Calculated properties

## Ti2Te2O5F5 [P2_1/m]
r2SCAN+U+rVV10 results
effective mass of holes within the layers: 5.7 m0
density-of-states mass md* for holes: 6.0 m0
effective density of states at the valence band edge at 300 K: 3.7e+20 per cm³
VB1–VB2 splitting in the spin channel of the VBM: 0.00 eV
energy offset to the valence-band maximum of the other spin channel: 2.27 eV

## Gd(C2O4)Cl·3H2O [P21/c]
r2SCAN+rVV10 results
effective mass of holes within the layers: 25 m0
density-of-states mass md* for holes: 9.4 m0
effective density of states at the valence band edge at 300 K: 7.2e+20 per cm³
VB1–VB2 splitting in the spin channel of the VBM: 0.00 eV
energy offset to the valence-band maximum of the other spin channel: 0.01 eV

## Mn5SnCl12 [C2/m]
r2SCAN+U+rVV10 results
effective mass of holes within the layers: 5.6 m0
density-of-states mass md* for holes: 7.2 m0
effective density of states at the valence band edge at 300 K: 4.8e+20 per cm³
VB1–VB2 splitting in the spin channel of the VBM: 0.51 eV
energy offset to the valence-band maximum of the other spin channel: 0.08 eV

## PuBr4 [C2/m]
r2SCAN+rVV10 results
effective mass of holes within the layers: 1.1 m0
density-of-states mass md* for holes: 1.1 m0
effective density of states at the valence band edge at 300 K: 2.9e+19 per cm³
VB1–VB2 splitting in the spin channel of the VBM: 0.04 eV
energy offset to the valence-band maximum of the other spin channel: 0.26 eV

## TlPuBr4 [C2/m]
r2SCAN+rVV10 results
effective mass of holes within the layers: 38 m0
density-of-states mass md* for holes: 19 m0
effective density of states at the valence band edge at 300 K: 2.1e+21 per cm³
VB1–VB2 splitting in the spin channel of the VBM: 0.01 eV
energy offset to the valence-band maximum of the other spin channel: 1.01 eV

## NiC6N2H4Br2 [Pmc2_1]
r2SCAN+rVV10 results
effective mass of holes within the layers: 0.77 m0
density-of-states mass md* for holes: 4.1 m0
effective density of states at the valence band edge at 300 K: 2.1e+20 per cm³
VB1–VB2 splitting in the spin channel of the VBM: 0.00 eV
energy offset to the valence-band maximum of the other spin channel: 0.52 eV

## Cr2S2BrCl [Pmm2]
r2SCAN+rVV10 results
effective mass of holes within the layers: 0.75 m0
density-of-states mass md* for holes: 0.84 m0
effective density of states at the valence band edge at 300 K: 1.9e+19 per cm³
VB1–VB2 splitting in the spin channel of the VBM: 0.32 eV
energy offset to the valence-band maximum of the other spin channel: 0.39 eV

## BiCrO4 [P2_1/c]
r2SCAN+U+rVV10 results
effective mass of holes within the layers: 2.7 m0
density-of-states mass md* for holes: 3.7 m0
effective density of states at the valence band edge at 300 K: 1.8e+20 per cm³
VB1–VB2 splitting in the spin channel of the VBM: 0.00 eV
energy offset to the valence-band maximum of the other spin channel: 1.56 eV

## NbP2S6 [P1]
r2SCAN+rVV10 results
effective mass of holes within the layers: 4.8 m0
density-of-states mass md* for holes: 6.6 m0
effective density of states at the valence band edge at 300 K: 4.3e+20 per cm³
VB1–VB2 splitting in the spin channel of the VBM: 0.94 eV
energy offset to the valence-band maximum of the other spin channel: 0.95 eV

## C6H6BrCuNO4 [P2_1/c]
r2SCAN+rVV10 results
effective mass of holes within the layers: 15 m0
density-of-states mass md* for holes: 5.4 m0
effective density of states at the valence band edge at 300 K: 3.2e+20 per cm³
VB1–VB2 splitting in the spin channel of the VBM: 0.00 eV
energy offset to the valence-band maximum of the other spin channel: 0.20 eV

## NiMn2O6 [C2/m]
r2SCAN+U+rVV10 results
effective mass of holes within the layers: 3.1 m0
density-of-states mass md* for holes: 11 m0
effective density of states at the valence band edge at 300 K: 8.8e+20 per cm³
VB1–VB2 splitting in the spin channel of the VBM: 0.00 eV
energy offset to the valence-band maximum of the other spin channel: 0.18 eV

## C10H10CoN4O4 [P21/c]
r2SCAN+rVV10 results
effective mass of holes within the layers: 23 m0
density-of-states mass md* for holes: 13 m0
effective density of states at the valence band edge at 300 K: 1.2e+21 per cm³
VB1–VB2 splitting in the spin channel of the VBM: 0.00 eV
energy offset to the valence-band maximum of the other spin channel: 0.54 eV

## Mn5SnBr12 [C2/m]
r2SCAN+U+rVV10 results
effective mass of holes within the layers: 2.8 m0
density-of-states mass md* for holes: 4.7 m0
effective density of states at the valence band edge at 300 K: 2.5e+20 per cm³
VB1–VB2 splitting in the spin channel of the VBM: 0.58 eV
energy offset to the valence-band maximum of the other spin channel: 0.08 eV

## BiCrS3 [P2_1/m]
r2SCAN+rVV10 results
effective mass of holes within the layers: 1.2 m0
density-of-states mass md* for holes: 2.1 m0
effective density of states at the valence band edge at 300 K: 7.7e+19 per cm³
VB1–VB2 splitting in the spin channel of the VBM: 0.66 eV
energy offset to the valence-band maximum of the other spin channel: 0.00 eV

## C5H10CuO6 [P21]
r2SCAN+rVV10 results
effective mass of holes within the layers: 3.1 m0
density-of-states mass md* for holes: 7.7 m0
effective density of states at the valence band edge at 300 K: 5.3e+20 per cm³
VB1–VB2 splitting in the spin channel of the VBM: 0.00 eV
energy offset to the valence-band maximum of the other spin channel: 0.22 eV

## Cr2O2ClF [Pmm2]
r2SCAN+U+rVV10 results
effective mass of holes within the layers: 1.0 m0
density-of-states mass md* for holes: 1.8 m0
effective density of states at the valence band edge at 300 K: 6e+19 per cm³
VB1–VB2 splitting in the spin channel of the VBM: 0.63 eV
energy offset to the valence-band maximum of the other spin channel: 1.41 eV

## TlVBr4 [C2/m]
r2SCAN+U+rVV10 results
effective mass of holes within the layers: 1.9 m0
density-of-states mass md* for holes: 4.7 m0
effective density of states at the valence band edge at 300 K: 2.5e+20 per cm³
VB1–VB2 splitting in the spin channel of the VBM: 0.36 eV
energy offset to the valence-band maximum of the other spin channel: 0.29 eV

## NaUBr4 [C2/m]
r2SCAN+rVV10 results
effective mass of holes within the layers: 5.3 m0
density-of-states mass md* for holes: 9.2 m0
effective density of states at the valence band edge at 300 K: 7e+20 per cm³
VB1–VB2 splitting in the spin channel of the VBM: 0.00 eV
energy offset to the valence-band maximum of the other spin channel: 2.81 eV

## CrRhBr6 [C2]
r2SCAN+U+rVV10 results
effective mass of holes within the layers: 3.8 m0
density-of-states mass md* for holes: 2.2 m0
effective density of states at the valence band edge at 300 K: 8.4e+19 per cm³
VB1–VB2 splitting in the spin channel of the VBM: 0.18 eV
energy offset to the valence-band maximum of the other spin channel: 0.05 eV

## NpI2Br [C2/m]
r2SCAN+rVV10 results
effective mass of holes within the layers: 1.1 m0
density-of-states mass md* for holes: 1.1 m0
effective density of states at the valence band edge at 300 K: 2.8e+19 per cm³
VB1–VB2 splitting in the spin channel of the VBM: 0.10 eV
energy offset to the valence-band maximum of the other spin channel: 1.38 eV

## UH2Br2 [C2/m]
r2SCAN+rVV10 results
effective mass of holes within the layers: 1.9 m0
density-of-states mass md* for holes: 3.7 m0
effective density of states at the valence band edge at 300 K: 1.8e+20 per cm³
VB1–VB2 splitting in the spin channel of the VBM: 0.03 eV
energy offset to the valence-band maximum of the other spin channel: 1.45 eV

## EuSnI4 [C2/m]
r2SCAN+rVV10 results
effective mass of holes within the layers: 17 m0
density-of-states mass md* for holes: 13 m0
effective density of states at the valence band edge at 300 K: 1.2e+21 per cm³
VB1–VB2 splitting in the spin channel of the VBM: 0.00 eV
energy offset to the valence-band maximum of the other spin channel: 1.82 eV

## CrSbS3 [P2_1/m]
r2SCAN+rVV10 results
effective mass of holes within the layers: 0.94 m0
density-of-states mass md* for holes: 0.81 m0
effective density of states at the valence band edge at 300 K: 1.8e+19 per cm³
VB1–VB2 splitting in the spin channel of the VBM: 0.96 eV
energy offset to the valence-band maximum of the other spin channel: 0.08 eV

## TlPbTiBr6 [P1]
r2SCAN+U+rVV10 results
effective mass of holes within the layers: 5.6 m0
density-of-states mass md* for holes: 5.0 m0
effective density of states at the valence band edge at 300 K: 2.8e+20 per cm³
VB1–VB2 splitting in the spin channel of the VBM: 0.77 eV
energy offset to the valence-band maximum of the other spin channel: 0.79 eV

## C10H10Cu3N4O12 [P2_1/c]
r2SCAN+rVV10 results
effective mass of holes within the layers: 16 m0
density-of-states mass md* for holes: 7.5 m0
effective density of states at the valence band edge at 300 K: 5.2e+20 per cm³
VB1–VB2 splitting in the spin channel of the VBM: 0.00 eV
energy offset to the valence-band maximum of the other spin channel: 0.18 eV

## CaCo2Mn4O12 [C2]
r2SCAN+U+rVV10 results
effective mass of holes within the layers: 3.1 m0
density-of-states mass md* for holes: 11 m0
effective density of states at the valence band edge at 300 K: 8.6e+20 per cm³
VB1–VB2 splitting in the spin channel of the VBM: 0.22 eV
energy offset to the valence-band maximum of the other spin channel: 0.45 eV

## SnVI4 [C2/m]
r2SCAN+U+rVV10 results
effective mass of holes within the layers: 1.9 m0
density-of-states mass md* for holes: 1.2 m0
effective density of states at the valence band edge at 300 K: 3.4e+19 per cm³
VB1–VB2 splitting in the spin channel of the VBM: 0.64 eV
energy offset to the valence-band maximum of the other spin channel: 0.10 eV

## Sn2MoF8 [P-1]
r2SCAN+U+rVV10 results
effective mass of holes within the layers: 4.5 m0
density-of-states mass md* for holes: 4.4 m0
effective density of states at the valence band edge at 300 K: 2.3e+20 per cm³
VB1–VB2 splitting in the spin channel of the VBM: 0.09 eV
energy offset to the valence-band maximum of the other spin channel: 0.26 eV

## C8H12CuN2O8S2 [P2_1/c]
r2SCAN+rVV10 results
effective mass of holes within the layers: 6.3 m0
density-of-states mass md* for holes: 7.6 m0
effective density of states at the valence band edge at 300 K: 5.3e+20 per cm³
VB1–VB2 splitting in the spin channel of the VBM: 0.00 eV
energy offset to the valence-band maximum of the other spin channel: 0.18 eV

## C4H13N3NiO6V2 [P-1]
r2SCAN+rVV10 results
effective mass of holes within the layers: 28 m0
density-of-states mass md* for holes: 7.8 m0
effective density of states at the valence band edge at 300 K: 5.5e+20 per cm³
VB1–VB2 splitting in the spin channel of the VBM: 0.03 eV
energy offset to the valence-band maximum of the other spin channel: 0.52 eV

## CrF4 [P21/c]
r2SCAN+U+rVV10 results
effective mass of holes within the layers: 14 m0
density-of-states mass md* for holes: 16 m0
effective density of states at the valence band edge at 300 K: 1.5e+21 per cm³
VB1–VB2 splitting in the spin channel of the VBM: 0.00 eV
energy offset to the valence-band maximum of the other spin channel: 1.65 eV

## YNpBr6 [C2]
r2SCAN+rVV10 results
effective mass of holes within the layers: 22 m0
density-of-states mass md* for holes: 7.4 m0
effective density of states at the valence band edge at 300 K: 5e+20 per cm³
VB1–VB2 splitting in the spin channel of the VBM: 0.08 eV
energy offset to the valence-band maximum of the other spin channel: 1.96 eV